A Ga atom (bonded to 4 O; 2.70 Å from the defect) at an O vacancy holding one H (charge -1; as H on metal; the missing O was bonded to 3 Ga; nearest metals Ga at 1.2 Å, Ga at 1.8 Å, Ga at 2.8 Å, Ga at 2.9 Å and Zn at 3.5 Å) in amorphous Ga-Zn-O with Ga:Zn = 2:1 was studied in r2SCAN (remark: not checked against measurements; a learned potential made the glass; metals trap two of the electrons; without the cell's charged background, about 0.2 eV higher per unit of positive charge; with the core hole its sign may differ), where its initial-state Ga 1s core-level binding energy shift relative to the Ga average in the defect-free film equals 0.21 eV and its initial-state ΔBE(Ga 1s) vs. the same atom without the defect equals 0.13 eV.